Computed values

AlH$_{3}$(N(CH$_{3}$)$_{3}$) adsorbate on the Al-terminated (110) surface of Al$_{3}$Ta; rev-vdW-DF2; ZPE change on adsorption: 0.02 eV; Bader charge on the adsorbate (net): -0.89 e; work function change upon adsorption at one adsorbate per 1.4 nm²: -0.99 eV; highest unscaled harmonic adsorbate frequency ω$_{max}$: 3056 cm^-1
Cu(100) (clean surface), ordered monolayer of the phosphonic acid C4H11O3P (R-PO(OH)2 → RPO3H* + ½ H2, R = butyl), 5.26 molecules per nm², 2 per cell; BEEF-vdW on rev-vdW-DF2 geometries (remark: this kind of calculation missed its lab check; such changes were mostly too negative; a proton has passed between the heads, so the equation gives their average form); overlayer-induced change in work function ΔW: -0.70 eV
gaseous CH2FCHF2, name: 1,1,2-trifluoroethane; binary-encounter-Bethe (BEB) theory on Hartree-Fock orbitals with an ωB97M-V threshold (remark: not checked against measurements; its ionization threshold is unsure); electron energy E$_{max}$ at peak ionization cross section: 111 eV
Pt adatom on free-standing monolayer 2H-WSe$_{2}$; hybrid DFT (HSE06) (remark: such sites, shapes and spins missed their lab check); net spin polarization N_↑ − N_↓ in the +1 charge state: 1 μB; d$_{NN}$(Pt–Se), q = +1: 2.40 Å; perpendicular height of the Pt atom above the sheet's outermost atomic plane for q = +1: 1.25 Å; q$_{Bader}$(Pt), charge state +1: -0.07 e; net spin polarization N_↑ − N_↓ in the 0 charge state: 0.0 μB; d$_{NN}$(Pt–Se), q = 0: 2.40 Å
α-cristobalite SiO$_{2}$(101) surface with 4.9 single silanol groups per nm², Si atom (in C4H12NOSi; bonded to H, O and N, and to O of the surface) of the adsorbed product of the step O-SiH2(NEt2)* + N2O → O-SiH(NEt2)(OH)* + N2 (earlier: SiH2(NEt2)2 binds at O-H and loses NEt2 as HNEt2), coverage 0.61 per nm²; r2SCAN ΔSCF on r2SCAN+rVV10 geometries (remark: its lab check passed, but had no case like this; the product may have lower forms); Si 2p3/2 XPS binding energy referred to the vacuum level of the surface before adsorption and calibrated to a single measured peak: 107.56 eV; Si 2p3/2 binding energy shift relative to the substrate peak: -1.08 eV; initial-state contribution to the substrate-referenced silicon 2p3/2 binding-energy shift: -0.99 eV; Si 2p3/2 core-level shift from the substrate line (final-state part only): -0.09 eV
non-crystalline InGaZnO$_{4}$, O atom (bonded to 1 In, 1 Ga and 1 Zn; 2.93 Å from the defect) at an O vacancy (charge +2; the missing O was bonded to 2 In, 1 Ga and 1 Zn; nearest metals In at 2.3 Å, Zn at 2.4 Å, In at 2.5 Å, Ga at 2.8 Å and Zn at 3.3 Å); LAK on r2SCAN geometries (remark: such values missed their lab check; a learned potential made the glass); C_Q(¹⁷O): 3.68 MHz
diamond cubic Si (Fd-3m), In on Si's site, in its lowest form at each charge; DFT (r2SCAN); triply degenerate eigenvalue of the elastic dipole tensor (q = -1, E$_{F}$ = E$_{v}$, > 0 for dilatation of the crystal): 6.9 eV
ligand-exchange pathway from Ir(CH$_{2}$CHCH$_{2}$)(CO)$_{3}$ + BH$_{3}$ to IrH(CO)$_{3}$ + BH$_{2}$CH$_{2}$CHCH$_{2}$ in the gas phase; r2SCAN-D4//ωB97X-D3(BJ) (remark: not checked against measurements); 298 K reaction enthalpy: -7.9 kJ/mol
vacuum-separated ZrO$_{2}$ (111) slab containing 5 cation planes and constructed from the non-centrosymmetric orthorhombic structure (space group Pca2_1), polar axis c, with 2 × (O replaced by NH) on each face per 46 Å² cell; r2SCAN+rVV10 (remark: not checked against measurements); mean bond length ⟨d⟩ between NH$_{2}$ and its 2 cation neighbours on the face with negative bound charge: 2.32 Å; average Bader charge q$_{B}$ of NH$_{2}$ bridging 2 cations on the negatively polarised face: -0.64 e; average M–O_2c bond length on the negative polar face: 2.00 Å; avg. O Bader charge (bound to 2 cations, negative polar face): -1.28 e; average M–O_3c bond length on the negative polar face: 2.16 Å; avg. O Bader charge (bound to 3 cations, negative polar face): -1.34 e
magnesium-doped ZrO$_{2}$ in the polar Pca2_1 phase, Mg on 3.12% of cation sites with compensating V_O on 1.56% of O sites, (111) film at +2% biaxial strain, one quasi-random Zr31MgO63 cell, uniform polarization reversal with the polar and spacer layers swapping roles; r2SCAN+rVV10; mean displacement of the anion sublattice relative to the cation sublattice: 0.491 Å; average dynamical charge per anion along the switching path: -1.96 e
orthorhombic AlAu$_{2}$ (Pnma), r2SCAN structure, axes b < a < c; DFT-PBEsol; ballistic conductance per unit area across the (001) plane: 0.390 ×10¹⁵ S/m²; ballistic conductance per unit area across the (100) plane: 0.518 ×10¹⁵ S/m²; ballistic conductance per unit area across the (010) plane: 0.590 ×10¹⁵ S/m²; ballistic conductance per unit area across the (110) plane: 0.565 ×10¹⁵ S/m²; ballistic conductance per unit area across the (101) plane: 0.476 ×10¹⁵ S/m²; ballistic conductance per unit area across the (011) plane: 0.568 ×10¹⁵ S/m²
orthorhombic Hf0.5Zr0.5O2(100) on amorphous SiO2, Hf atom (bonded to 7 O at 2.04 to 2.23 Å; 6.2 Å from the defect's centre; 4.0 Å into the orthorhombic Hf0.5Zr0.5O2 from the interface) at interstitial H (charge +1; 2.2 Å into the orthorhombic Hf0.5Zr0.5O2 from the interface) in a stack; r2SCAN ΔSCF on HSE06 geometries (remark: atoms' shifts narrowly missed their lab check; one small model of the interface; the alloy is an ordered stand-in; the frozen core made Hf's shifts 21% too large in test molecules); defect-induced shift in the Hf 4f binding energy of the same atom: 0.12 eV